Computed values

vacant O site near the boundary between non-crystalline HfO$_{2}$ and non-crystalline InGaZn$_{4}$O$_{7}$, a-InGaZn$_{4}$O$_{7}$ side of interface 1, d = 2.7 Å by TASK (remark: one site in one model; the glass itself may hold the carrier; includes a wider rearrangement of the stack; a lower structure may be missing; the same calculation in HSE06 missed its lab check) → +2/0 trap level above the valence band edge of amorphous InGaZn$_{4}$O$_{7}$ 2.14 eV
an O vacancy near the interface of amorphous Al2O3 on amorphous InGaZn4O7, 3.7 Å into the amorphous InGaZn4O7 from interface 1, at a site bonded to 1 In + 3 Zn by HISS (remark: one site in one model; the glass itself may hold the carrier; not converged with the cell's size; a lower structure may be missing; the same calculation in HSE06 missed its lab check) → +2/0 trap level above the valence band edge of amorphous InGaZn$_{4}$O$_{7}$ 2.63 eV